First-principles data

We ran rVV10 on the V_Te^× defect (site 1 of 5) in Bi3SbSTe5 [Cm] (30-atom cell, from the pure elements) and found that its formation energy is 1.59 eV. When the V_N^× defect in Ca6Mg2N [Fm-3m] (36-atom cell, from the pure elements) is calculated with DFT-r2SCAN, the formation energy is 3.09 eV. We ran MACE-MPA-0 (machine-learned potential) on the V_N^× defect (next to 3 Al and 1 Ga) in GaAl6N3P4 [R3m] (42-atom cell, from the pure elements) and found that its formation energy is 2.59 eV. When the O_i^× defect in orthorhombic potassium metaniobate (30-atom cell, from the pure elements) is calculated with r2SCAN+rVV10, the formation energy is 1.59 eV. We ran DFT-r2SCAN on the Vac_N^× defect (next to 3 Ti and 3 V) in VTiCN [R3m] (32-atom cell, from the pure elements) and found that its formation energy is 1.79 eV. When the V_P^× defect in Sc7P3 [P6_3mc] (40-atom cell, Sc-rich) is calculated with DFT-HSE06 (remark: doubtful: it includes the strain energy of another functional's geometry), the formation energy is 0.63 eV. We ran SevenNet-0 (machine-learned potential) on the V_Al^× defect in K3AlO3 [C2/m] (28-atom cell, from the pure elements) and found that its formation energy is 10.57 eV. We ran DFT-PBEsol on the V_Se^× defect in GeSeTe [C2] (36-atom cell, from the pure elements) and found that its formation energy is 1.08 eV.